Simulation summary

ωB97M-V//ωB97X-D3(BJ) predicts that gaseous SnCp (name: (cyclopentadienyl)tin) has a Sn-centred 5p character of the orbital holding the additional electron in the structurally rearranged anion of 91 %, a C-centred 2p character of the orbital holding the additional electron in the structurally rearranged anion of 8 % and an rms radius of the added electron's orbital after rearrangement of the anion of 2.3 angstrom.